bare copper(111), reaction MoCl5 → MoCl4* + Cl* at a full inhibitor layer of acetic acid (bound by AcOH → C2H3O2* + ½ H2; 6.7 per nm²), surface cell area 1.48 nm² by optB88-vdW//r2SCAN+rVV10 (remark: not checked against measurements; the adsorbed precursor is ionized, so this holds only at about one per cell; the inhibitors move aside, over an unknown barrier) => activation barrier (from the adsorbed state) 1.39 eV
pristine NiO(100) surface, reaction Ni* + 2 Hacac(g) → Ni vacancy holding 2 H + Ni(acac)2(g) at a top Ni atom (originally bonded to 5 O), 1.38 nm² supercell by HSE06-D3(BJ)//r2SCAN+rVV10 (remark: r2SCAN+rVV10 missed its lab check on which materials etch; another spin state is close in energy) => overall reaction energy per atom removed 0.43 eV
additional copper atom in the amorphous AlN matrix, mean over the most stable site of each cell by r2SCAN (remark: not checked against measurements; a learned potential made the glass; a charge between them is left out, as it didn't stay on the guest) => transition level above valence band (+1/-1) 1.97 eV
In-Ga-Zn oxide (amorphous, 1:1:4 metal atomic ratio), O atom (bonded to 4 Zn; 2.72 Å from the defect) at interstitial H (charge +1; as a hydroxyl; nearest metals Zn at 2.3 Å, Zn at 2.4 Å, Zn at 2.5 Å, Zn at 2.6 Å and In at 2.7 Å) by r2SCAN (remark: not checked against measurements; a learned potential made the glass; without the cell's charged background, about 0.2 eV higher per unit of positive charge; with the core hole its sign may differ) => initial-state O 1s binding-energy shift (relative to its element's mean in the defect-free film) -0.25 eV, initial-state O 1s binding-energy shift (relative to the same atom without the defect) 0.05 eV
aqueous reaction HF + H6N2O2Si2 (SMILES O[Si]1(O)N[SiH2]N1) → SiF(OH)2(NHSiH2NH2), 1 mol dm⁻³ in pure water, undissociated forms, no explicit solvent by r2SCAN-D4/SMD//B3LYP-D4 (remark: checked against only a few measurements; the continuum hydrates HF too weakly) => Gibbs energy of reaction at 25 °C -137.2 kJ/mol
Hf_Al in Al₃Sc(111) (Al/Sc-terminated, site depth 2.5 Å) by RPBE on rescaled rev-vdW-DF2 geometries (remark: the same calculation in rev-vdW-DF2 missed its lab check on pure metals) => substitution energy (Hf taken from solid Hf, Al returned to solid Al) 0.98 eV, segregation energy (from the like site 4.9 Å deep, negative if this site is favored) -0.14 eV
low-density non-crystalline InGaZnO₄ (mass density 5.24 g/cm³), O atom (bonded to 1 Ga and 3 Zn at 1.79 to 2.09 Å), defect-free quenched configuration #8 by HSE06 on r2SCAN geometries (remark: such values missed their lab check; a learned potential made the glass) => quadrupole coupling C_Q of ¹⁷O -3.20 MHz
elementary step Al(C₂H₅)₂* + RhCl(CO)₂* → Al(C₂H₅)₂Cl* + Rh(CO)₂* on Al/Rh-terminated RhAl(110) by r2SCAN+rVV10//rev-vdW-DF2 (remark: the same calculation in rev-vdW-DF2 missed its lab check) => activation barrier from the separately adsorbed reactants 0.41 eV
gas-phase reaction ReO3Me → ReO2Me + O by r2SCAN-D4//PBE0-D3(BJ) (remark: not checked against measurements; a ground state's spin is unsure) => bond dissociation enthalpy at 298 K 671.1 kJ/mol
the asymmetric 52.2° grain boundary (3 -4 0)/(2 -11 10) (Σ75) in CsCl-type RuAl by LAK + Landauer transport (remark: the same calculation in r2SCAN missed its lab check on pure metals' clean boundaries) => specific resistance 1.41 fΩ m², mean electron reflection probability (incident from the (3 -4 0) grain) 65.6 %, mean electron reflection probability (incident from the (2 -11 10) grain) 65.8 %, Landauer conductance per area 0.4650 ×10¹⁵ S/m²
ZnO (zinc(II) oxide), point defect Cu_Zn, charge 0, spin 1/2, about Cs symmetry, nucleus: Zn with 4 O at 1.96 to 1.99 Å, 3.17 Å from the atom with the most spin by HSE06 (remark: its structure isn't quite that of the measured centre; the isotropic part lacks core polarization) => principal ⁶⁷Zn hyperfine value (smallest in size) -0.83 MHz, principal ⁶⁷Zn hyperfine value (middle in size) -1.11 MHz, principal ⁶⁷Zn hyperfine value (largest in size) -1.80 MHz
SiHN(C(CH3)(NCH(CH3)2))(CH(CH3)2) adsorbed on Ni/Si-terminated NiSi(010) (axes b < a < c) by RPBE//rev-vdW-DF2 (remark: the same calculation in rev-vdW-DF2 missed its lab check) => formation energy (against CH4(g), NH3(g), SiH4(g) and H2(g)) 7.89 eV